{"formula": "LaCO", "sg": "C2/m", "xc": "DFT-r2SCAN", "bulk/shear modulus ratio": 3.43, "longitudinal elastic wave velocity (v_l) [km s⁻¹]": 4.91, "shear wave velocity [km s⁻¹]": 2.25, "average speed of sound [km s⁻¹]": 2.53, "Debye temperature (Θ_D) [K]": 292, "κ_min [W m⁻¹ K⁻¹]": 0.78}
{"formula": "AlN", "sg": "F-43m", "xc": "GW (G0W0 from r²SCAN)", "calculated band gap [eV]": 5.3, "lab value": "band gap = 5.34 eV (zincblende)"}
{"formula": "MgGa9Al2", "sg": "P4/mmm", "xc": "DFT-r2SCAN", "bare plasma frequency ω_pl [eV]": 9.69, "root-mean-square Fermi velocity [×10⁵ m/s]": 13.0, "bulk resistivity × electron mean free path [×10⁻¹⁶ Ω m²]": 7.21, "minimum unscreened plasma frequency [eV]": 9.12, "largest principal plasma frequency [eV]": 9.97, "product of bulk resistivity and mean free path (ρ_0λ) along the optimal axis [×10⁻¹⁶ Ω m²]": 6.79}
{"formula": "NiWO(PO4)2", "sg": "Pnma", "xc": "r²SCAN+U", "depth of the opposite-spin VBM below the overall VBM [eV]": 0.18, "opposite-spin conduction band edge above the CBM [eV]": 0.04}
{"formula": "Cs2KPaF8", "sg": "I-4m2", "xc": "r²SCAN with spin–orbit coupling", "valence-band spin splitting [meV]": 0.00, "magnitude of the conduction-band spin splitting [meV]": 0.00}
{"formula": "C7H5CuN4S", "sg": "P2_1/c", "xc": "r²SCAN with spin–orbit coupling", "valence-band spin splitting [meV]": 0.00, "VB spin-splitting coefficient α [eV Å]": 0.00, "magnitude of the conduction-band spin splitting [meV]": 0.00, "spin-splitting strength α in the conduction band [eV Å]": 0.00}
{"formula": "ordered Ba0.5Ca0.5Ag5", "sg": "Pmmm", "xc": "DFT-r2SCAN", "shortest Ag–Ag distance [Å]": 2.79, "shortest Ca–Ag distance [Å]": 3.15, "shortest Ba–Ag distance [Å]": 3.36}
{"formula": "hydroboracite (CaMgB6O8(OH)6·3H2O)", "xc": "DFT-r2SCAN", "∂E_g/∂p [meV/GPa]": 106, "calculated dE_g/d ln V [eV]": -4.91, "calculated logarithmic volume derivative of the minimum direct bandgap [eV]": -5.02, "bulk modulus B [GPa]": 46.3}
{"formula": "Ti12CuGa3", "sg": "P4/mmm", "xc": "DFT-r2SCAN", "shortest Ti–Cu distance [Å]": 2.81, "shortest Ti–Ti distance [Å]": 2.81, "shortest Ti–Ga distance [Å]": 2.82}
{"formula": "Y5Co2Si", "sg": "I4/mcm", "xc": "DFT-r2SCAN", "formation enthalpy [eV per atom]": -0.3}
{"formula": "Ca3Ni2Sn4", "sg": "C2/m", "xc": "DFT-r2SCAN", "shortest Ni–Sn distance [Å]": 2.51, "shortest Ca–Ni distance [Å]": 3.10, "shortest Ca–Sn distance [Å]": 3.24}
{"formula": "Sc5Ir4Ag", "sg": "P4/mmm", "xc": "DFT-r2SCAN", "zz component of the Ag electric-field-gradient tensor in its principal axis system [×10²¹ V/m²]": 3.94, "Ag quadrupolar asymmetry parameter η_Q": 0.00}